First-principles data

Y-Nb-Pt-Zn compound YNbPtZn [Pm], +0.5% equibiaxial strain in (001) by CHGNet 0.3.0 (machine-learned potential) (remark: doubtful: it relaxed to a cell whose proportions differ from the given one's by over 8%) → volume 19.8 Å³/atom
MgZn5O6 [P3m1], -3% uniaxial strain along [1-100] by PET-OMat-S+D3(BJ) (machine-learned potential) → energy relative to the unstrained cell 4.064 meV/atom, uniaxial stress, positive in tension -3.421 GPa